First-principles data

formula; symmetry; method; result
Ca2MnO6Ta; P-1; r²SCAN+U; net magnetization 0.00 μ_B/atom
B6CdH12N4O10; Fdd2; r²SCAN+rVV10; "Bader partial charge averaged over Cd sites 1.34 e; Bader partial charge averaged over B sites 2.43 e; Bader partial charge averaged over O sites -1.62 e; Bader partial charge averaged over N sites -1.29 e; Bader partial charge averaged over H sites 0.45 e"
sternbergite (AgFe2S3); -; r2SCAN meta-GGA; "maximum spin moment within an atomic sphere 3.21 μB; ΔE (lowest non-altermagnetic order minus lowest altermagnetic order) -12 meV per magnetic atom"
Cs2KCo(CN)6; P21/c; r2SCAN meta-GGA; ΔEf -0.25 eV per atom
CoInNiTi; F-43m; r2SCAN meta-GGA; "elastic stiffness C11 228 GPa; elastic stiffness C12 121 GPa; elastic stiffness C44 108 GPa"
Ca2Cu4Ga3Zn; P-4m2; r2SCAN meta-GGA; "width of the energy range where the principal components of Re ε differ in sign 0.00 eV; average interband dielectric loss factor ε″ over the 800–2500 nm band 36"
CoNi3Y4; Pmm2; r2SCAN meta-GGA; net magnetization 0.00 μ_B/atom
AgF9Rb3Zn2; P-3m1; r2SCAN meta-GGA; "distance between the nearest zinc and fluorine atoms 2.01 Å; distance between the nearest silver and fluorine atoms 2.23 Å; distance between the nearest rubidium and fluorine atoms 2.94 Å"
Li2AgPuBr8; P-1; r²SCAN+rVV10; CBM effective mass 1.30 m_e
GeKS3Tl; C2/m; r²SCAN+rVV10; "hole mass along the b-axis 0.51 m_e; hole effective mass along a direction 2° from [10−1] 2.0 m_e; hole effective mass at 22° from the normal to the ab plane 4.4 m_e"
BiGe2Pd9; P4/mmm; r2SCAN meta-GGA; "germanium electric field gradient (Vzz) -1.08 ×10²¹ V/m²; EFG asymmetry parameter η at the Ge site 0.00; abs(CQ) for Ge 5.11 MHz; highest nuclear quadrupole resonance frequency of germanium 0.852 MHz; bismuth electric field gradient (Vzz) 12.8 ×10²¹ V/m²; EFG asymmetry parameter η at the Bi site 0.00"
AuLaPdSn; P-6m2; r2SCAN meta-GGA; "real relative permittivity (n² − k²) at 633 nm 1.3; Im(ε) at 633 nm 11"
Br6GeMgNa2; R3; r²SCAN+rVV10; "conduction-band density-of-states effective mass 1.9 m_e; electron effective density of states (Nc) at 300 K 6.7e+19 cm^-3; E_CB2 − E_CB1 0.59 eV; hole eff. mass 5.3 m_e; density of states effective mass of holes 11 m_e; 300 K effective density of valence-band states NV 9.7e+20 cm^-3"
AuCl8Hg2K; P-1; r²SCAN+rVV10; "Bader partial charge averaged over K sites 0.88 e; Bader partial charge averaged over Hg sites 0.89 e; Bader partial charge averaged over Au sites 0.86 e; Bader partial charge averaged over Cl sites -0.44 e"
Ba2Hf3S8; C2/m; r²SCAN+rVV10; "hole mass along the b-axis 1.1 m_e; valence-band hole effective mass at an angle of 3° to c 1.5 m_e; m* of holes at 3° from the normal to (100) 11 m_e"
antiperovskite Mn3AgN; Pm-3m; r2SCAN meta-GGA; "distance between the nearest manganese and nitrogen atoms 2.01 Å; distance between the nearest manganese and silver atoms 2.85 Å"